According to LDA, Al-doped CaTiO₃ perovskite with 1 Al on Ti sites and 1 interstitial hydrogen per 8 f.u. (zero-stress geometry in P1, lowest-energy atomic arrangement found, axes chosen so that a_pc ≤ b_pc ≤ c_pc) (remark: the same calculation in r2SCAN+rVV10 missed its lab check; the cell is polar, so this may be a frozen ferroelectric's response) has a soft phonon frequency for polarization along a of 136 cm⁻¹, a soft-mode frequency along the b axis of 97 cm⁻¹, a frequency of the c-polarised soft phonon of 97 cm⁻¹, a soft-mode dielectric strength normalised to the sum over all polar phonons (E ∥ a) of 0.12, a soft-mode share of the b-axis lattice permittivity of 0.13 and a soft-mode fraction of the ionic dielectric constant along c of 0.15.
At the LDA level, perovskite LaAlO3 ((111) film at 0% biaxial strain, space group Imma, pseudocubic axes a ≤ b ≤ c) (remark: the same calculation in r2SCAN+rVV10 missed its lab check; r2SCAN+rVV10 missed a lab check of how strain shifts anatase's soft mode) shows a soft phonon frequency for polarization along a of 181 cm⁻¹, a soft-mode frequency along the b axis of 175 cm⁻¹, a frequency of the c-polarised soft phonon of 175 cm⁻¹, a soft-mode dielectric strength normalised to the sum over all polar phonons (E ∥ a) of 0.77, a soft-mode share of the b-axis lattice permittivity of 0.44 and a soft-mode fraction of the ionic dielectric constant along c of 0.42.
At the LDA level, anatase TiO2 with 1 Y for Ti and 1 V for Ti in 8 formula units (lowest arrangement found, stress-free, space group Cmm2, the ideal anatase cell's axes a ≤ b) (remark: the same calculation in r2SCAN+rVV10 missed its lab check; functionals give different space groups; the cell is polar, so this may be a frozen ferroelectric's response) shows a soft phonon frequency for polarization along a of 65 cm⁻¹, a soft-mode frequency along the b axis of 243 cm⁻¹, a frequency of the c-polarised soft phonon of 188 cm⁻¹, a soft-mode dielectric strength normalised to the sum over all polar phonons (E ∥ a) of 0.42, a soft-mode share of the b-axis lattice permittivity of 0.43 and a soft-mode fraction of the ionic dielectric constant along c of 0.26.
At the PBEsol level, perovskite BaZrO3 ((001) film at +1% biaxial strain, space group Fmmm, pseudocubic axes a ≤ b) (remark: the same calculation in r2SCAN+rVV10 missed its lab check; its symmetry isn't settled; r2SCAN+rVV10 missed a lab check of how strain shifts anatase's soft mode) shows a soft phonon frequency for polarization along a of 102 cm⁻¹, a soft-mode frequency along the b axis of 92 cm⁻¹, a frequency of the c-polarised soft phonon of 101 cm⁻¹, a soft-mode dielectric strength normalised to the sum over all polar phonons (E ∥ a) of 0.59, a soft-mode share of the b-axis lattice permittivity of 0.68 and a soft-mode fraction of the ionic dielectric constant along c of 0.55.
According to PBEsol, the Ruddlesden-Popper phase Sr₂ZrO₄ (Pbca phase, (001) film at a biaxial misfit strain of -2%, ideal RP parent-cell axes with a ≤ b) (remark: the same calculation in r2SCAN+rVV10 missed its lab check; r2SCAN+rVV10 missed a lab check of how strain shifts anatase's soft mode) has a soft phonon frequency for polarization along a of 84 cm⁻¹, a soft-mode frequency along the b axis of 84 cm⁻¹, a frequency of the c-polarised soft phonon of 181 cm⁻¹, a soft-mode dielectric strength normalised to the sum over all polar phonons (E ∥ a) of 0.13, a soft-mode share of the b-axis lattice permittivity of 0.13 and a soft-mode fraction of the ionic dielectric constant along c of 0.24.
At the PBEsol level, rutile-type TiO₂ ((100) film at +2% biaxial strain, space group Pnn2, the ideal rutile cell's axes) (remark: the same calculation in r2SCAN+rVV10 missed its lab check; functionals disagree on how polar it is; the cell is polar, so this may be a frozen ferroelectric's response; r2SCAN+rVV10 missed a lab check of how strain shifts anatase's soft mode; undoped rutile TiO2 comes out much too soft) shows a soft phonon frequency for polarization along a of 142 cm⁻¹, a soft-mode frequency along the b axis of 119 cm⁻¹, a frequency of the c-polarised soft phonon of 168 cm⁻¹, a soft-mode dielectric strength normalised to the sum over all polar phonons (E ∥ a) of 0.97, a soft-mode share of the b-axis lattice permittivity of 0.98 and a soft-mode fraction of the ionic dielectric constant along c of 0.96.
At the r2SCAN+rVV10 level, rutile-type TiO₂ ((100) film strained 25% of the way to the lattice of IrO2, space group P42/mnm, the ideal rutile cell's axes) (remark: this method missed its lab check; functionals disagree on whether it's polar; its symmetry isn't settled; r2SCAN+rVV10 missed a lab check of how strain shifts anatase's soft mode; undoped rutile TiO2 comes out much too soft) shows a soft phonon frequency for polarization along a of 86 cm⁻¹, a soft-mode frequency along the b axis of 86 cm⁻¹, a frequency of the c-polarised soft phonon of 15 cm⁻¹, a soft-mode dielectric strength normalised to the sum over all polar phonons (E ∥ a) of 0.99, a soft-mode share of the b-axis lattice permittivity of 0.99 and a soft-mode fraction of the ionic dielectric constant along c of 1.
At the PBEsol level, yttrium-doped TiO₂ anatase (2 Y in place of titanium and 1 vacant oxygen site in 12 formula units) (stress-free P1 structure, lowest-energy arrangement identified, parent anatase axes, a ≤ b) (remark: the same calculation in r2SCAN+rVV10 missed its lab check; the cell is polar, so this may be a frozen ferroelectric's response) shows a soft phonon frequency for polarization along a of 115 cm⁻¹, a soft-mode frequency along the b axis of 89 cm⁻¹, a frequency of the c-polarised soft phonon of 357 cm⁻¹, a soft-mode dielectric strength normalised to the sum over all polar phonons (E ∥ a) of 0.12, a soft-mode share of the b-axis lattice permittivity of 0.10 and a soft-mode fraction of the ionic dielectric constant along c of 0.17.
According to PBEsol, the perovskite polymorph of SrTiO₃ (pseudomorphic (001) layer, equibiaxial strain -3%, crystal symmetry I4cm, pseudocubic axis convention a ≤ b) (remark: the same calculation in r2SCAN+rVV10 missed its lab check; the cell is polar, so this may be a frozen ferroelectric's response; r2SCAN+rVV10 missed a lab check of how strain shifts anatase's soft mode; omits the quantum motion that keeps real SrTiO3 non-polar) has a soft phonon frequency for polarization along a of 107 cm⁻¹, a soft-mode frequency along the b axis of 107 cm⁻¹, a frequency of the c-polarised soft phonon of 154 cm⁻¹, a soft-mode dielectric strength normalised to the sum over all polar phonons (E ∥ a) of 0.14, a soft-mode share of the b-axis lattice permittivity of 0.14 and a soft-mode fraction of the ionic dielectric constant along c of 0.37.
At the r2SCAN+rVV10 level, an anatase cell of 8 TiO₂ units with 4 Al and 4 Ta occupying Ti positions (most stable configuration found, cell and ions fully relaxed, P2/c symmetry, ideal anatase axes (a ≤ b)) (remark: this method missed its lab check) shows a soft phonon frequency for polarization along a of 310 cm⁻¹, a soft-mode frequency along the b axis of 310 cm⁻¹, a frequency of the c-polarised soft phonon of 367 cm⁻¹, a soft-mode dielectric strength normalised to the sum over all polar phonons (E ∥ a) of 0.16, a soft-mode share of the b-axis lattice permittivity of 0.16 and a soft-mode fraction of the ionic dielectric constant along c of 0.50.
According to PBEsol, perovskite CaHfO3 ((001) film at +2% biaxial strain, space group P21/m, pseudocubic axes a ≤ b) (remark: the same calculation in r2SCAN+rVV10 missed its lab check; r2SCAN+rVV10 missed a lab check of how strain shifts anatase's soft mode) has a soft phonon frequency for polarization along a of 102 cm⁻¹, a soft-mode frequency along the b axis of 73 cm⁻¹, a frequency of the c-polarised soft phonon of 160 cm⁻¹, a soft-mode dielectric strength normalised to the sum over all polar phonons (E ∥ a) of 0.24, a soft-mode share of the b-axis lattice permittivity of 0.52 and a soft-mode fraction of the ionic dielectric constant along c of 0.13.
According to r2SCAN+rVV10, the 8-formula-unit perovskite CaTiO₃ cell containing 2 Ta in place of Ti and 1 vacant Ca site (zero-stress geometry in P1, lowest-energy atomic arrangement found, axes chosen so that a_pc ≤ b_pc ≤ c_pc) (remark: this method missed its lab check; the cell is polar, so this may be a frozen ferroelectric's response) has a soft phonon frequency for polarization along a of 82 cm⁻¹, a soft-mode frequency along the b axis of 109 cm⁻¹, a frequency of the c-polarised soft phonon of 217 cm⁻¹, a soft-mode dielectric strength normalised to the sum over all polar phonons (E ∥ a) of 0.14, a soft-mode share of the b-axis lattice permittivity of 0.16 and a soft-mode fraction of the ionic dielectric constant along c of 0.10.